B2GP-PLYP-D3(BJ)//ωB97X-D3(BJ) gives gaseous BCl2(OSiH3) (name: dichloro(siloxy)borane) (remark: not checked against measurements; the ion is at best metastable) an electron affinity E(optimized neutral) − E(optimized anion) of -0.07 eV and a vertical photodetachment energy of the anion of 1.64 eV.
optB88-vdW//rev-vdW-DF2 predicts that CH2/Mo(321) (remark: the same calculation in rev-vdW-DF2 missed its lab check) has a formation energy w.r.t. CH4(g) + H2(g) of 0.38 eV.
r2SCAN meta-GGA gives nickel interstitial in amorphous Al2O3 (+1 charge state, average over supercells) (remark: a learned potential made the glass) a Bader charge of Ni at the start of migration of 0.64 e, a M_tot (initial state of migration) of 1 μB, a shortest interatomic distance to Ni in the initial state of migration of 1.94 Å and an E_strain(IS) of the amorphous host, migration of 0.96 eV.
r²SCAN + T-matrix and Boltzmann transport gives the point defect Y_Hf in monoclinic hafnium dioxide [P2_1/c] (N_defect = 1e20 cm^-3, charge state -1, free-carrier scattering omitted) (remark: this method missed its lab check on dopants that give free carriers; the host's anharmonic force constants fit less well than usual) an average mass-only phonon-defect scattering rate at 1.5 THz of 0.29 ns⁻¹, an average mass-only phonon-defect scattering rate at 2 THz of 0.95 ns⁻¹, an average mass-only phonon-defect scattering rate at 3 THz of 6.5 ns⁻¹, an average mass-only phonon-defect scattering rate at 4 THz of 26 ns⁻¹, an average mass-only phonon-defect scattering rate at 6 THz of 39 ns⁻¹ and an average mass-only phonon-defect scattering rate at 8 THz of 49 ns⁻¹.
transition-state theory on ωB97M-V//r²SCAN+rVV10 gives the reaction O-H* + Ru(PhEt)(Et-chd) → O-Ru(PhEt)(Et-chd·H)* (Ru(PhEt)(Et-chd) = (1-ethyl-1,4-cyclohexadiene)(ethylbenzene)ruthenium) at a full inhibitor layer of (dimethylamino)trimethylsilane (bound by SiMe3(NMe2) + H* → SiC3H9* + C2H7N; 2.8 per nm²), less one molecule per cell, on a-SiO2 (4.1 OH/nm²) (surface cell area 1.45 nm², p = 10 Pa) (remark: not checked against measurements; an unconfirmed saddle; one patch of a glass that a learned potential made; the slab has a lower form; with estimated vibrations) an Arrhenius activation energy Ea with the adsorbed state as initial state, T = 250 °C of 1.01 eV, a base-10 logarithm of the unimolecular rate constant from the adsorbed state in s⁻¹ at 250 °C of 3.3, a log10 kr (reverse reaction, kr in s⁻¹) at 250 °C of 11.2 and a log₁₀ of the forward reaction rate per surface site (s⁻¹) at 250 °C, back reaction ignored of -3.4.
detailed balance with unit sticking on rev-vdW-DF2 predicts that NHNH adsorbed on the Hf/N termination of HfN(100) (remark: this method missed its lab check on binding energies; the program warned about an electronic state) has a base-10 logarithm of the desorption rate constant in s⁻¹ at 200 °C of -15.2, a base-10 logarithm of the desorption rate constant in s⁻¹ at 300 °C of -9.6 and a base-10 logarithm of the desorption rate constant in s⁻¹ at 400 °C of -5.8.
HSE06 hybrid DFT predicts that ordinary oxygen site in the vicinity of the interface of amorphous HfO2 on amorphous InGaZn4O7 (2.9 Å into the amorphous InGaZn4O7 from interface 2, total charge +1, reaction: O-H → H on another O, sought towards the channel's middle) (remark: one path at one site in one model; not checked against measurements) has an Ea,rev of 0.16 eV.
r2SCAN meta-GGA predicts that an O atom (bonded to 1 In, 1 Ga and 2 Zn; 3.05 Å from the defect) at an O vacancy holding one H (charge +1; as H on metal; the missing O was bonded to 2 In and 2 Zn; nearest metals Zn at 2.0 Å, Zn at 2.0 Å, In at 2.1 Å, Zn at 3.2 Å and Ga at 3.3 Å) in amorphous InGaZnO4 cooled from the melt at 270 K/ps (remark: such values missed their lab check; a learned potential made the glass; includes a lasting rearrangement of the glass) has a ¹⁷O QCC (C_Q) of -1.75 MHz and a ηQ of 0.32.
B2GP-PLYP-D3(BJ)//ωB97X-D3(BJ) gives the gas-phase dissociative electron attachment e⁻ + MoCpCl → MoCp⁻ + Cl (remark: not checked against measurements) a thermochemical onset at 0 K of 4.54 eV.
transition-state theory on RPBE//r²SCAN+rVV10 predicts that the reaction H* + H* → H2(g) (recombinative desorption) at two neighbouring top atoms (Ga-H and Ga-H) on H-covered GaN(0001), strained by +3.0% in its plane (H coverage of 3/4 monolayer, surface supercell of 1.11 nm²) (remark: r2SCAN+rVV10 missed its lab check on barriers) has a log10 of the rate coefficient for crossing the barrier, in s⁻¹, at 700 °C of 3.2, a log10 of the rate coefficient for crossing the barrier, in s⁻¹, at 900 °C of 5.2 and a log10 of the rate coefficient for crossing the barrier, in s⁻¹, at 1100 °C of 6.6.
r²SCAN+rVV10 gives initially bare wurtzite ZnO(10-10) after substituting 2 Cl for each of 3.0 O per nm² (1.34 nm² supercell) (remark: a rebuilt layer, which a real surface needn't reach) a number of cleaved back bonds in the supercell of 2.
rev-vdW-DF2 gives an ordered monolayer of the thiol C11H24S (R-SH → RS* + ½ H2, R = undecyl) on W(110) (clean surface) (Γ = 3.54 molecules nm⁻², 1/cell) (remark: not checked against measurements) an average reaction energy per adsorbate (uncoated surface and gas as reference, negative = favourable) of -3.34 eV, a grafting energy per unit area from the vapour onto the ungrafted surface (negative = favourable) of -11.8 eV/nm² and a bare-surface work function Φ0 of 5.07 eV.